1. monoclinic Ba2Ir2Al7Tl (space group P2/m): PBEsol shear modulus (Hill average) 33.56 GPa, Young's modulus (Hill average) 85.25 GPa, Poisson's ratio (Hill average) 0.270, longitudinal speed of sound in a polycrystal 3.980 km/s, transverse speed of sound in a polycrystal 2.234 km/s, elastic Debye temperature 265.6 K